* a-InGaZnO4, Zn atom (bonded to 5 O; 2.81 Å from the defect) at an O vacancy holding one H (charge -1; as H on metal; the missing O was bonded to 3 In and 1 Zn; nearest metals Zn at 1.7 Å, In at 2.0 Å, In at 2.3 Å, In at 2.3 Å and Zn at 3.0 Å): r2SCAN (remark: such values missed their lab check; a learned potential made the glass; it may ionize in a larger cell; metals trap two of the electrons, and in HSE06 such forms are almost never as stable as charge +1) ⁶⁷Zn quadrupolar coupling constant C_Q 25.0 MHz, EFG asymmetry parameter η 0.40
* amorphous 1:3:6 indium-gallium-zinc oxide, Zn atom (bonded to 4 O; 3.68 Å from the defect) (the higher in coupling of 2 such) at an O vacancy holding one H (charge -1; as H on metal; the missing O was bonded to 1 Ga and 3 Zn; nearest metals Zn at 1.4 Å, Zn at 1.4 Å, Zn at 1.6 Å, Zn at 3.4 Å and Zn at 3.4 Å): LAK on r2SCAN geometries (remark: such values missed their lab check; a learned potential made the glass; metals trap two of the electrons, and in HSE06 such forms are almost never as stable as charge +1) ⁶⁷Zn quadrupolar coupling constant C_Q 33.7 MHz
* amorphous 5:1:3 indium-gallium-zinc oxide, Zn atom (bonded to 4 O at 1.93 to 2.01 Å), defect-free, quenched sample 4: r2SCAN with semicore states (remark: such values missed their lab check; a learned potential made the glass; the sign means little, as η is near 1) ⁶⁷Zn quadrupolar coupling constant C_Q 13.7 MHz
* In-Zn-O in the amorphous phase (In:Zn at. ratio 1:3), Zn atom (bonded to 4 O; 2.35 Å from the defect) at interstitial H (charge -1; as a hydroxyl; nearest metals Zn at 2.2 Å, Zn at 2.4 Å, Zn at 2.4 Å, Zn at 2.4 Å and Zn at 2.4 Å): HSE06 on r2SCAN geometries (remark: such values missed their lab check; a learned potential made the glass; it may ionize in a larger cell; metals trap two of the electrons, and in HSE06 such forms are almost never as stable as charge +1) ⁶⁷Zn quadrupolar coupling constant C_Q 27.8 MHz
* amorphous 5:1:6 indium-gallium-zinc oxide, Zn atom (bonded to 4 O at 1.91 to 2.06 Å), defect-free, quenched sample 3: HSE06 on r2SCAN geometries (remark: such values missed their lab check; a learned potential made the glass) ⁶⁷Zn quadrupolar coupling constant C_Q 33.3 MHz
* amorphous Ga-Zn oxide (Ga:Zn = 1:5), Zn atom (bonded to 4 O; 3.61 Å from the defect) at an O vacancy (charge +2; the missing O was bonded to 4 Zn; nearest metals Zn at 1.9 Å, Zn at 2.4 Å, Zn at 2.7 Å, Zn at 2.8 Å and Ga at 3.1 Å): r2SCAN (remark: such values missed their lab check; a learned potential made the glass; includes a lasting rearrangement of the glass) ⁶⁷Zn quadrupolar coupling constant C_Q -19.4 MHz, EFG asymmetry parameter η 0.48
* In-Zn-O in the amorphous phase (In:Zn at. ratio 1:2), Zn atom (bonded to 4 O; 3.64 Å from the defect) at interstitial H (charge +1; as a hydroxyl; nearest metals Zn at 2.4 Å, Zn at 2.6 Å, Zn at 2.6 Å, Zn at 2.6 Å and Zn at 2.7 Å): LAK on r2SCAN geometries (remark: such values missed their lab check; a learned potential made the glass; the structure isn't a minimum in HSE06) ⁶⁷Zn quadrupolar coupling constant C_Q -9.3 MHz
* Ga-Zn-O in the amorphous phase (Ga:Zn at. ratio 1:1), Zn atom (bonded to 5 O; to 4 O without the defect; 3.53 Å from the defect) at interstitial H (charge -1; as a hydroxyl; nearest metals Zn at 2.5 Å, Ga at 2.6 Å, Zn at 2.6 Å, Zn at 2.6 Å and Zn at 2.6 Å): LAK on r2SCAN geometries (remark: such values missed their lab check; a learned potential made the glass; it may ionize in a larger cell; metals trap two of the electrons, and in HSE06 such forms are almost never as stable as charge +1; includes a lasting rearrangement of the glass) ⁶⁷Zn quadrupolar coupling constant C_Q 14.8 MHz
* amorphous 1:1:4 indium-gallium-zinc oxide, Zn atom (bonded to 3 O; to 4 O without the defect; 1.82 Å from the defect) at an O vacancy (charge 0; the missing O was bonded to 1 Ga and 2 Zn; nearest metals Zn at 1.5 Å, Ga at 1.6 Å, Zn at 1.8 Å, Zn at 3.4 Å and In at 3.6 Å): LAK on r2SCAN geometries (remark: such values missed their lab check; a learned potential made the glass) ⁶⁷Zn quadrupolar coupling constant C_Q -13.5 MHz
* amorphous 3:1:2 indium-gallium-zinc oxide, Zn atom (bonded to 4 O; 2.46 Å from the defect) at interstitial H (charge +1; as a hydroxyl; nearest metals Zn at 2.3 Å, Zn at 2.5 Å, Zn at 2.5 Å, In at 2.6 Å and In at 2.7 Å): r2SCAN (remark: such values missed their lab check; a learned potential made the glass) ⁶⁷Zn quadrupolar coupling constant C_Q 16.9 MHz, EFG asymmetry parameter η 0.33
* amorphous 4:2:3 indium-gallium-zinc oxide, Zn atom (bonded to 5 O; 3.65 Å from the defect) at interstitial H (charge -1; as a hydroxyl; nearest metals Zn at 2.3 Å, Ga at 2.3 Å, Zn at 2.6 Å, Zn at 2.7 Å and In at 2.7 Å): LAK on r2SCAN geometries (remark: such values missed their lab check; a learned potential made the glass; metals trap two of the electrons, and in HSE06 such forms are almost never as stable as charge +1; the sign means little, as η is near 1) ⁶⁷Zn quadrupolar coupling constant C_Q -10.2 MHz
* amorphous 2:1:2 indium-gallium-zinc oxide, Zn atom (bonded to 4 O; 3.91 Å from the defect) at an O vacancy (charge 0; the missing O was bonded to 1 In and 3 Zn; nearest metals Zn at 1.5 Å, Zn at 1.6 Å, In at 2.0 Å, Zn at 3.1 Å and Ga at 3.6 Å): r2SCAN (remark: such values missed their lab check; a learned potential made the glass) ⁶⁷Zn quadrupolar coupling constant C_Q 19.4 MHz, EFG asymmetry parameter η 0.24
* amorphous 1:1:2 indium-gallium-zinc oxide, Zn atom (bonded to 4 O at 1.85 to 2.06 Å), defect-free, quenched sample 2: r2SCAN with semicore states (remark: such values missed their lab check; a learned potential made the glass; the sign means little, as η is near 1) ⁶⁷Zn quadrupolar coupling constant C_Q -24.4 MHz
* In-Zn-O in the amorphous phase (In:Zn at. ratio 1:5), Zn atom (bonded to 4 O at 1.95 to 2.10 Å), defect-free, quenched sample 1: r2SCAN with semicore states (remark: such values missed their lab check; a learned potential made the glass) ⁶⁷Zn quadrupolar coupling constant C_Q 31.0 MHz